DFT results

## CaHf4Pd5 (No. 123)
DFT-r2SCAN results
permittivity at 633 nm (ε1): -6.1
permittivity at 633 nm (ε2): 7.8

## Ti3SnO (Cmcm)
DFT-r2SCAN results
permittivity at 633 nm (ε1): -0.77
permittivity at 633 nm (ε2): 20

## LaAg2GaAl (No. 129)
DFT-r2SCAN results
permittivity at 633 nm (ε1): -8.3
permittivity at 633 nm (ε2): 13

## Pd2Pt3B2 (No. 12)
DFT-r2SCAN results
permittivity at 633 nm (ε1): -4.4
permittivity at 633 nm (ε2): 16

## V2RhPtH (P4/mmm)
DFT-r2SCAN results
permittivity at 633 nm (ε1): 1.1
permittivity at 633 nm (ε2): 42

## PdTi6S12 (No. 12)
DFT-r2SCAN results
permittivity at 633 nm (ε1): 6.7
permittivity at 633 nm (ε2): 14

## Hf4NbIn3 (No. 123)
DFT-r2SCAN results
permittivity at 633 nm (ε1): 0.96
permittivity at 633 nm (ε2): 24

## MgHf (No. 166)
DFT-r2SCAN results
permittivity at 633 nm (ε1): -0.64
permittivity at 633 nm (ε2): 25

## Cu2AuSn (No. 40)
DFT-r2SCAN results
permittivity at 633 nm (ε1): -12
permittivity at 633 nm (ε2): 20

## BaCaAu2Ge2 (No. 164)
DFT-r2SCAN results
permittivity at 633 nm (ε1): 9.8
permittivity at 633 nm (ε2): 13

## Sc6Rh5Al (Immm)
DFT-r2SCAN results
permittivity at 633 nm (ε1): -3.6
permittivity at 633 nm (ε2): 8.7

## ZrNbN2 (Pbcm)
DFT-r2SCAN results
permittivity at 633 nm (ε1): 9.6
permittivity at 633 nm (ε2): 10

## Nb14IrPd (No. 65)
DFT-r2SCAN results
permittivity at 633 nm (ε1): -11
permittivity at 633 nm (ε2): 27

## SrMg2Cu2 (No. 139)
DFT-r2SCAN results
permittivity at 633 nm (ε1): -16
permittivity at 633 nm (ε2): 8.8

## Mg3Zn3Ga (No. 12)
DFT-r2SCAN results
permittivity at 633 nm (ε1): -23
permittivity at 633 nm (ε2): 35

## Sr2Ir3AuSn4 (No. 115)
DFT-r2SCAN results
permittivity at 633 nm (ε1): -4.3
permittivity at 633 nm (ε2): 12

## BaRhAg2In4 (No. 166)
DFT-r2SCAN results
permittivity at 633 nm (ε1): -3.1
permittivity at 633 nm (ε2): 13

## Si2Se (No. 63)
r2SCAN+rVV10 results
permittivity at 633 nm (ε1): 11
permittivity at 633 nm (ε2): 1.7

## Mg6Ga8Al (R-3)
DFT-r2SCAN results
permittivity at 633 nm (ε1): -29
permittivity at 633 nm (ε2): 17

## PtAuZn2 (No. 47)
DFT-r2SCAN results
permittivity at 633 nm (ε1): -8.5
permittivity at 633 nm (ε2): 8.6

## CoCuAs (No. 129)
DFT-r2SCAN results
permittivity at 633 nm (ε1): 0.10
permittivity at 633 nm (ε2): 15

## Co3Ge2 (P-6m2)
DFT-r2SCAN results
permittivity at 633 nm (ε1): 2.4
permittivity at 633 nm (ε2): 20

## CaLaCu (No. 107)
r2SCAN+rVV10 results
permittivity at 633 nm (ε1): -7.5
permittivity at 633 nm (ε2): 14

## Mg2WB6 (No. 191)
DFT-r2SCAN results
permittivity at 633 nm (ε1): 8.9
permittivity at 633 nm (ε2): 1.3